Relaxed structures from a DFT study of one impact of a neutral 50 eV Ne atom on bare Si(100), with buckled dimers (p(2×2)); incident along the normal, aimed at a point 0.1 Å from the highest Si atom, on a line that passes 0.10 Å from Si at the top and 1.82 Å from Si 1.4 Å below the top

They can include metastable forms, forms that only their symmetry keeps from distorting, and reference structures, such as a clean host or a free molecule. Many lattices were held, and may come from another functional. Learned potentials proposed many of the starting structures, and made any amorphous part.

A slab after an impact (32 H and 144 Si atoms, net moment 0.1 μB), relaxed in r2SCAN with the first 64 atoms held:
176
Lattice="10.8715 10.8715 0 -10.8715 10.8715 0 0 0 25.9" pbc="T T F"
H -1.903 3.509 2
H 3.515 3.532 2.007
H -0.791 4.62 2
H 4.622 4.638 2.007
H -4.622 6.233 2.007
H 0.791 6.251 2
H -3.515 7.339 2.007
H 1.903 7.362 2
H -7.338 8.945 2
H 3.533 8.945 2
H -1.92 8.968 2.007
H 8.951 8.968 2.007
H -6.227 10.056 2
H -0.814 10.074 2.007
H 4.644 10.056 2
H 10.057 10.074 2.007
H -10.057 11.669 2.007
H -4.644 11.687 2
H 0.814 11.669 2.007
H 6.227 11.687 2
H -8.951 12.775 2.007
H -3.533 12.798 2
H 1.92 12.775 2.007
H 7.338 12.798 2
H -1.903 14.381 2
H 3.515 14.404 2.007
H -0.791 15.492 2
H 4.621 15.51 2.007
H -4.622 17.105 2.007
H 0.791 17.123 2
H -3.515 18.211 2.007
H 1.903 18.234 2
Si 0 0 2.928
Si -2.718 2.718 2.928
Si 2.718 2.718 2.928
Si -5.436 5.436 2.928
Si 0 5.436 2.928
Si 5.436 5.436 2.928
Si -8.154 8.154 2.928
Si -2.718 8.154 2.928
Si 2.718 8.154 2.928
Si 8.154 8.154 2.928
Si -5.436 10.872 2.928
Si 0 10.872 2.928
Si 5.436 10.872 2.928
Si -2.718 13.589 2.928
Si 2.718 13.589 2.928
Si 0 16.307 2.928
Si -1.359 1.359 4.287
Si -4.077 4.077 4.287
Si 1.359 4.077 4.287
Si -6.795 6.795 4.287
Si -1.359 6.795 4.287
Si 4.077 6.795 4.287
Si -9.513 9.513 4.287
Si -4.077 9.513 4.287
Si 1.359 9.513 4.287
Si 6.795 9.513 4.287
Si -6.795 12.231 4.287
Si -1.359 12.231 4.287
Si 4.077 12.231 4.287
Si -4.077 14.948 4.287
Si 1.359 14.948 4.287
Si -1.359 17.666 4.287
Si -2.737 5.442 5.646
Si 5.434 8.094 5.58
Si -0.033 8.185 5.626
Si -8.178 10.888 5.646
Si 8.218 10.872 5.586
Si -5.468 13.63 5.643
Si 0.045 19.041 5.645
Si -0.034 2.74 5.669
Si 2.685 5.476 5.662
Si -5.441 8.155 5.677
Si -2.74 10.898 5.667
Si 2.762 10.855 5.651
Si 0.03 13.533 5.711
Si 5.459 13.533 5.657
Si -2.741 16.28 5.656
Si 2.797 16.271 5.709
Si 0.002 16.349 5.907
Si 1.339 1.372 7.007
Si -1.426 4.09 7.046
Si 4.058 4.126 7.013
Si -4.081 6.766 7.04
Si 6.782 6.784 6.972
Si 1.294 6.856 7.004
Si 4.122 9.428 6.957
Si -1.382 9.52 7.009
Si -6.795 9.578 7.005
Si 6.862 12.154 6.982
Si -4.118 12.298 7.001
Si -1.32 20.394 6.952
Si 1.434 12.178 7.082
Si -1.44 14.89 7.112
Si 4.137 14.857 7.09
Si 1.48 17.78 7.101
Si 6.109 10.16 7.993
Si 7.929 8.409 8.181
Si 2.701 2.741 8.343
Si -0.097 5.518 8.372
Si 5.413 5.498 8.388
Si -2.74 8.162 8.369
Si 2.627 8.243 8.364
Si -0.046 10.889 8.381
Si -5.471 10.968 8.373
Si 8.076 13.572 8.425
Si 5.472 16.244 8.444
Si 0.013 21.712 8.371
Si -8.059 8.278 8.481
Si 2.793 13.512 8.482
Si -2.866 13.626 8.48
Si -0.084 16.464 8.483
Si 1.25 4.071 9.594
Si 3.944 6.836 9.648
Si -4.098 9.571 9.64
Si -6.757 6.787 9.714
Si 9.405 12.112 9.68
Si -1.401 12.292 9.679
Si 1.351 14.988 9.702
Si -1.446 6.836 9.841
Si -9.474 9.597 9.833
Si 1.274 9.577 9.832
Si -6.798 12.354 9.786
Si -1.558 17.994 9.791
Si -4.122 15.104 9.863
Si 6.744 14.857 9.953
Si 5.549 10.496 10.131
Si 3.96 12.254 10.246
Si -0.077 2.683 10.924
Si 2.586 5.431 10.949
Si 7.755 10.93 10.944
Si -5.422 8.216 10.978
Si -2.79 10.952 10.971
Si -0.163 13.757 10.98
Si 2.7 16.362 11.018
Si 4.919 8.41 11.107
Si -0.099 8.229 11.215
Si -8.095 10.972 11.186
Si -5.479 13.728 11.224
Si -2.835 16.608 11.211
Si 0.004 19.148 11.201
Si -2.775 5.444 11.259
Si 2.399 10.961 11.408
Si 5.371 13.612 11.554
Si 6.576 7.351 12.331
Si 1.391 1.581 12.376
Si 1.315 6.752 12.402
Si -6.658 9.588 12.445
Si -4.168 12.183 12.442
Si -1.217 4.095 12.461
Si 4.202 4.493 12.489
Si -4.252 6.849 12.518
Si -1.428 9.765 12.486
Si 0.97 12.419 12.548
Si -1.372 15.168 12.461
Si 1.299 17.604 12.457
Si 9.771 9.87 12.587
Si 3.995 15.202 12.65
Si 3.958 9.918 12.839
Si 6.824 12.004 12.817
Si 7.541 9.559 12.886
Si 2.151 3.664 13.131
Si -7.529 7.571 13.104
Si 3.342 7.742 13.121
Si -3.47 8.929 13.107
Si -2.166 13.078 13.097
Si -1.954 1.998 13.234
Si 1.879 14.441 13.173
Si -0.169 0.641 13.884
Si 0.456 5.07 13.878
Si 5.046 6.277 13.856
Si -5.02 10.494 13.906
Si 0.319 16.009 13.91
Si -5.983 6.072 13.967
Si -0.676 11.515 13.959

A slab after an impact (32 H and 144 Si atoms, net moment 2 μB), relaxed in r2SCAN with the first 64 atoms held:
176
Lattice="10.8715 10.8715 0 -10.8715 10.8715 0 0 0 25.9" pbc="T T F"
H -1.903 3.509 2
H 3.515 3.532 2.007
H -0.791 4.62 2
H 4.622 4.638 2.007
H -4.622 6.233 2.007
H 0.791 6.251 2
H -3.515 7.339 2.007
H 1.903 7.362 2
H -7.338 8.945 2
H 3.533 8.945 2
H -1.92 8.968 2.007
H 8.951 8.968 2.007
H -6.227 10.056 2
H -0.814 10.074 2.007
H 4.644 10.056 2
H 10.057 10.074 2.007
H -10.057 11.669 2.007
H -4.644 11.687 2
H 0.814 11.669 2.007
H 6.227 11.687 2
H -8.951 12.775 2.007
H -3.533 12.798 2
H 1.92 12.775 2.007
H 7.338 12.798 2
H -1.903 14.381 2
H 3.515 14.404 2.007
H -0.791 15.492 2
H 4.621 15.51 2.007
H -4.622 17.105 2.007
H 0.791 17.123 2
H -3.515 18.211 2.007
H 1.903 18.234 2
Si 0 0 2.928
Si -2.718 2.718 2.928
Si 2.718 2.718 2.928
Si -5.436 5.436 2.928
Si 0 5.436 2.928
Si 5.436 5.436 2.928
Si -8.154 8.154 2.928
Si -2.718 8.154 2.928
Si 2.718 8.154 2.928
Si 8.154 8.154 2.928
Si -5.436 10.872 2.928
Si 0 10.872 2.928
Si 5.436 10.872 2.928
Si -2.718 13.589 2.928
Si 2.718 13.589 2.928
Si 0 16.307 2.928
Si -1.359 1.359 4.287
Si -4.077 4.077 4.287
Si 1.359 4.077 4.287
Si -6.795 6.795 4.287
Si -1.359 6.795 4.287
Si 4.077 6.795 4.287
Si -9.513 9.513 4.287
Si -4.077 9.513 4.287
Si 1.359 9.513 4.287
Si 6.795 9.513 4.287
Si -6.795 12.231 4.287
Si -1.359 12.231 4.287
Si 4.077 12.231 4.287
Si -4.077 14.948 4.287
Si 1.359 14.948 4.287
Si -1.359 17.666 4.287
Si -2.744 5.435 5.638
Si 5.386 8.285 5.641
Si -8.168 10.879 5.621
Si 8.157 10.851 5.617
Si -5.451 13.594 5.636
Si 5.425 13.588 5.577
Si 0.027 19.019 5.626
Si -0.041 2.731 5.67
Si 2.705 5.448 5.678
Si 0.001 8.147 5.657
Si -5.452 8.158 5.67
Si -2.722 10.86 5.671
Si 2.723 10.929 5.664
Si -0.022 13.528 5.723
Si 2.766 16.275 5.68
Si -0.208 16.177 5.781
Si -2.887 16.422 5.762
Si 4.678 10.269 6.795
Si 6.517 11.995 6.85
Si -1.531 3.996 7.034
Si -4.097 6.767 7.014
Si -6.871 9.516 7.005
Si -1.368 9.467 7.028
Si -9.53 12.206 6.971
Si -4.165 12.192 7.002
Si -6.813 14.926 7.012
Si 4.109 14.867 7.029
Si 1.372 17.658 7.035
Si -1.358 20.33 6.952
Si 1.313 6.786 7.067
Si 1.376 12.176 7.095
Si -1.59 14.854 7.088
Si 6.216 7.401 7.664
Si 7.833 13.421 8.336
Si -0.016 21.697 8.296
Si -0.154 5.401 8.406
Si -2.74 8.112 8.386
Si 0.004 10.772 8.423
Si -5.545 10.869 8.383
Si -8.198 13.543 8.356
Si 2.811 13.471 8.43
Si -0.041 16.231 8.386
Si 5.413 16.278 8.374
Si 2.633 19.092 8.416
Si 5.347 5.364 8.477
Si 8.226 8.279 8.506
Si -2.89 13.464 8.484
Si 2.556 7.978 8.737
Si 4.684 8.959 8.675
Si 9.23 11.972 9.512
Si 1.076 3.823 9.626
Si -4.152 9.486 9.642
Si 3.995 17.654 9.628
Si -1.388 12.146 9.695
Si 1.356 14.855 9.667
Si 3.699 6.283 9.841
Si -6.939 12.18 9.816
Si 6.677 14.907 9.84
Si -1.41 17.572 9.755
Si 1.165 20.325 9.837
Si -1.454 6.775 9.875
Si -4.202 14.862 9.87
Si 1.24 9.461 10.007
Si 7.877 10.087 10.032
Si 5.559 10.509 10.222
Si 4.015 12.278 10.152
Si -0.352 2.461 10.914
Si 2.528 16.418 10.941
Si -5.536 8.146 10.954
Si -2.791 10.806 10.998
Si -0.061 13.548 10.995
Si -2.777 16.216 11.147
Si 2.326 5.015 11.181
Si -2.836 5.406 11.239
Si -8.322 10.799 11.195
Si -5.554 13.47 11.248
Si -0.295 18.999 11.255
Si -0.126 8.09 11.368
Si 2.549 10.885 11.408
Si 5.206 13.86 11.386
Si 4.792 7.441 11.52
Si 8.459 9.254 12.198
Si 6.965 7.044 12.326
Si 0.941 1.175 12.412
Si -1.361 3.98 12.449
Si -6.788 9.492 12.436
Si -4.367 6.777 12.492
Si -4.18 12.004 12.488
Si -1.313 14.908 12.454
Si 3.821 15.313 12.528
Si 1.153 17.574 12.47
Si 3.939 3.972 12.608
Si 1.242 6.525 12.582
Si 4.077 9.476 12.626
Si -1.493 9.612 12.583
Si 6.193 10.397 12.591
Si 1.059 12.245 12.632
Si 6.208 12.634 13.105
Si -3.568 8.822 13.2
Si -2.167 12.881 13.182
Si 8.417 12.952 13.195
Si 1.836 14.352 13.223
Si 3.233 18.354 13.169
Si 1.796 3.25 13.272
Si 9.729 11.08 13.277
Si 5.033 5.98 13.465
Si 3.259 7.482 13.501
Si -5.147 10.378 13.92
Si 0.265 15.905 13.911
Si 0.249 4.847 13.998
Si -0.641 11.335 13.999
Si 4.809 16.86 13.993
